Calculated properties

HSE06 hybrid DFT predicts that B on As's site in zinc-blende GaAs (F-43m) (in its lowest form at each charge) (remark: it may have changed its form) has a (0/-2) charge transition level above the VBM at -1% strain under uniaxial stress along [110], most favorable defect orientation of 0.090 eV. HSE06 hybrid DFT predicts that the point defect B_N in BN (boron nitride) (F4̄3m) (lowest formation energy configuration for each q) (remark: it may have changed its form; not checked against measurements) has a (-1/-2) charge transition level above the VBM at -1% strain under uniaxial stress along [110], most favorable defect orientation of 3.906 eV.